Calculated properties

Within optB86b-vdW, a 2D sheet of Nb₄S₂SeTe₅ (remark: doubtful: it includes the strain energy of another functional's geometry) is found to have a mixing enthalpy ΔH_mix with respect to Nb₂SSe₃ and Nb₂STe₃ in the same 2D structure of -5.501 meV atom⁻¹.